Relaxed structures from a DFT study of OH adsorbed on bare Nb(110)

They can include metastable forms and reference structures, such as a clean host or a free molecule. Learned potentials proposed many of the starting structures, and made any amorphous part.

A slab (HNb64O), relaxed in r2SCAN+rVV10 with the first 32 atoms held:
66
Lattice="11.4108 0 0 -3.8036 10.7582 0 0 0 24" pbc="T T F"
Nb 0.951 1.345 5
Nb 3.804 1.345 5
Nb 6.656 1.345 5
Nb 9.509 1.345 5
Nb 0 4.034 5
Nb 2.853 4.034 5
Nb 5.705 4.034 5
Nb 8.558 4.034 5
Nb -0.951 6.724 5
Nb 1.902 6.724 5
Nb 4.755 6.724 5
Nb 7.607 6.724 5
Nb -1.902 9.413 5
Nb 0.951 9.413 5
Nb 3.804 9.413 5
Nb 6.656 9.413 5
Nb 0 0 7.329
Nb 2.853 0 7.329
Nb 5.705 0 7.329
Nb 8.558 0 7.329
Nb -0.951 2.689 7.329
Nb 1.902 2.689 7.329
Nb 4.755 2.689 7.329
Nb 7.607 2.689 7.329
Nb -1.902 5.379 7.329
Nb 0.951 5.379 7.329
Nb 3.804 5.379 7.329
Nb 6.656 5.379 7.329
Nb -2.853 8.069 7.329
Nb 0 8.069 7.329
Nb 2.853 8.069 7.329
Nb 5.705 8.069 7.329
Nb 0.95 1.341 9.644
Nb 9.523 1.341 9.647
Nb 4.758 6.726 9.644
Nb 3.812 9.401 9.647
Nb 3.808 1.345 9.674
Nb 6.674 1.332 9.655
Nb -0.013 4.049 9.678
Nb 2.847 4.038 9.706
Nb 5.707 4.03 9.674
Nb 8.554 4.036 9.664
Nb -0.97 6.737 9.661
Nb 1.884 6.731 9.678
Nb 7.602 6.726 9.651
Nb -1.905 9.417 9.651
Nb 0.948 9.417 9.665
Nb 6.663 9.409 9.65
Nb 0.023 0.011 11.889
Nb 2.849 0.007 11.904
Nb 4.845 2.626 11.877
Nb -0.953 2.696 11.867
Nb 7.634 2.659 11.896
Nb 0.869 5.437 11.941
Nb 6.649 5.381 11.903
Nb 9.469 5.416 11.91
Nb 5.703 8.043 11.889
Nb -0.049 8.094 11.91
Nb 2.846 8.069 11.867
Nb 8.524 8.093 11.902
Nb 1.94 10.743 11.896
Nb 4.784 10.737 11.884
Nb 1.887 2.675 11.957
Nb 3.812 5.397 11.956
O 2.391 4.361 13.274
H 2.389 4.362 14.237

A slab (HNb64O), relaxed in rev-vdW-DF2 with the first 32 atoms held:
66
Lattice="11.4062 0 0 -3.8021 10.7539 0 0 0 23.9904" pbc="T T F"
Nb 0.951 1.345 4.998
Nb 3.803 1.345 4.998
Nb 6.653 1.345 4.998
Nb 9.505 1.345 4.998
Nb 0 4.032 4.998
Nb 2.852 4.032 4.998
Nb 5.703 4.032 4.998
Nb 8.555 4.032 4.998
Nb -0.951 6.721 4.998
Nb 1.901 6.721 4.998
Nb 4.753 6.721 4.998
Nb 7.604 6.721 4.998
Nb -1.901 9.409 4.998
Nb 0.951 9.409 4.998
Nb 3.803 9.409 4.998
Nb 6.653 9.409 4.998
Nb 0 0 7.326
Nb 2.852 0 7.326
Nb 5.703 0 7.326
Nb 8.555 0 7.326
Nb -0.951 2.688 7.326
Nb 1.901 2.688 7.326
Nb 4.753 2.688 7.326
Nb 7.604 2.688 7.326
Nb -1.901 5.377 7.326
Nb 0.951 5.377 7.326
Nb 3.803 5.377 7.326
Nb 6.653 5.377 7.326
Nb -2.852 8.066 7.326
Nb 0 8.066 7.326
Nb 2.852 8.066 7.326
Nb 5.703 8.066 7.326
Nb 5.707 4.033 9.65
Nb -1.9 9.406 9.65
Nb 3.797 1.348 9.712
Nb 6.655 1.341 9.677
Nb 9.502 1.344 9.669
Nb 0.939 1.358 9.681
Nb -0.018 4.045 9.665
Nb 2.835 4.039 9.68
Nb 8.551 4.034 9.657
Nb -0.953 6.724 9.657
Nb 1.9 6.724 9.669
Nb 4.76 6.709 9.653
Nb 7.611 6.717 9.656
Nb 0.954 9.409 9.677
Nb 3.817 9.399 9.661
Nb 6.667 9.406 9.654
Nb 0 0.006 11.877
Nb 1.818 2.747 11.942
Nb 7.597 2.689 11.91
Nb 10.419 2.72 11.915
Nb 0.908 5.4 11.915
Nb 3.796 5.375 11.877
Nb 6.65 5.35 11.894
Nb 9.475 5.398 11.907
Nb 2.888 8.048 11.903
Nb 5.728 8.047 11.89
Nb -2.827 8.078 11.894
Nb -0.003 8.072 11.91
Nb 1.985 10.694 11.882
Nb 4.781 10.725 11.903
Nb 4.766 2.699 11.964
Nb -0.956 10.738 11.964
O 3.312 1.69 13.289
H 3.312 1.69 14.263

A slab (HNb64O), relaxed in vdW-DF2 with the first 32 atoms held:
66
Lattice="11.7131 0 0 -3.9044 11.0433 0 0 0 24.636" pbc="T T F"
Nb 0.976 1.381 5.133
Nb 3.905 1.381 5.133
Nb 6.832 1.381 5.133
Nb 9.761 1.381 5.133
Nb 0 4.141 5.133
Nb 2.929 4.141 5.133
Nb 5.856 4.141 5.133
Nb 8.785 4.141 5.133
Nb -0.976 6.902 5.133
Nb 1.952 6.902 5.133
Nb 4.881 6.902 5.133
Nb 7.809 6.902 5.133
Nb -1.952 9.662 5.133
Nb 0.976 9.662 5.133
Nb 3.905 9.662 5.133
Nb 6.832 9.662 5.133
Nb 0 0 7.523
Nb 2.929 0 7.523
Nb 5.856 0 7.523
Nb 8.785 0 7.523
Nb -0.976 2.76 7.523
Nb 1.952 2.76 7.523
Nb 4.881 2.76 7.523
Nb 7.809 2.76 7.523
Nb -1.952 5.521 7.523
Nb 0.976 5.521 7.523
Nb 3.905 5.521 7.523
Nb 6.832 5.521 7.523
Nb -2.929 8.283 7.523
Nb 0 8.283 7.523
Nb 2.929 8.283 7.523
Nb 5.856 8.283 7.523
Nb 0.963 1.395 9.937
Nb 6.833 1.378 9.931
Nb 9.758 1.38 9.924
Nb 2.91 4.148 9.937
Nb 5.861 4.14 9.907
Nb 8.779 4.143 9.913
Nb -0.019 4.155 9.919
Nb -0.98 6.907 9.913
Nb 1.951 6.905 9.924
Nb 4.889 6.89 9.908
Nb 7.815 6.897 9.913
Nb -1.95 9.659 9.907
Nb 0.978 9.663 9.931
Nb 3.921 9.651 9.915
Nb 6.846 9.659 9.908
Nb 3.9 1.383 9.969
Nb 11.709 0.006 12.18
Nb 1.843 2.838 12.25
Nb 7.793 2.76 12.219
Nb 10.701 2.795 12.222
Nb 0.932 5.544 12.222
Nb 3.897 5.523 12.18
Nb 6.828 5.488 12.201
Nb 9.724 5.548 12.212
Nb -2.898 8.298 12.201
Nb -0.004 8.297 12.219
Nb 2.969 8.263 12.21
Nb 5.88 8.266 12.197
Nb 2.044 10.978 12.183
Nb 4.912 11.011 12.21
Nb 4.901 2.768 12.275
Nb -0.976 11.021 12.275
O 3.376 1.754 13.618
H 3.372 1.756 14.589

A slab (HNb64O), relaxed in RPBE with the first 32 atoms held:
66
Lattice="11.5317 0 0 -3.8439 10.8722 0 0 0 24.2544" pbc="T T F"
Nb 0.961 1.359 5.053
Nb 3.844 1.359 5.053
Nb 6.727 1.359 5.053
Nb 9.61 1.359 5.053
Nb 0 4.077 5.053
Nb 2.883 4.077 5.053
Nb 5.766 4.077 5.053
Nb 8.649 4.077 5.053
Nb -0.961 6.795 5.053
Nb 1.922 6.795 5.053
Nb 4.805 6.795 5.053
Nb 7.688 6.795 5.053
Nb -1.922 9.513 5.053
Nb 0.961 9.513 5.053
Nb 3.844 9.513 5.053
Nb 6.727 9.513 5.053
Nb 0 0 7.407
Nb 2.883 0 7.407
Nb 5.766 0 7.407
Nb 8.649 0 7.407
Nb -0.961 2.717 7.407
Nb 1.922 2.717 7.407
Nb 4.805 2.717 7.407
Nb 7.688 2.717 7.407
Nb -1.922 5.436 7.407
Nb 0.961 5.436 7.407
Nb 3.844 5.436 7.407
Nb 6.727 5.436 7.407
Nb -2.883 8.155 7.407
Nb 0 8.155 7.407
Nb 2.883 8.155 7.407
Nb 5.766 8.155 7.407
Nb 0.95 1.372 9.782
Nb 3.839 1.362 9.816
Nb 6.727 1.356 9.778
Nb 9.606 1.36 9.771
Nb -0.017 4.089 9.765
Nb 2.867 4.083 9.782
Nb 5.769 4.078 9.751
Nb 8.644 4.078 9.758
Nb -0.964 6.799 9.758
Nb 1.92 6.798 9.771
Nb 4.813 6.783 9.753
Nb 7.695 6.79 9.758
Nb -1.922 9.51 9.751
Nb 0.964 9.514 9.778
Nb 3.86 9.502 9.761
Nb 6.741 9.509 9.753
Nb -0.002 0.006 11.986
Nb 7.673 2.719 12.019
Nb 10.54 2.752 12.024
Nb 3.837 5.436 11.986
Nb 6.722 5.405 12.006
Nb 0.919 5.454 12.024
Nb 9.58 5.457 12.017
Nb 2.921 8.138 12.015
Nb 5.792 8.136 12.001
Nb -2.855 8.169 12.006
Nb -0.006 8.167 12.019
Nb 2.015 10.806 11.99
Nb 4.832 10.842 12.015
Nb 4.813 2.732 12.082
Nb 1.839 2.777 12.057
Nb -0.972 10.859 12.082
O 3.354 1.705 13.431
H 3.345 1.712 14.402
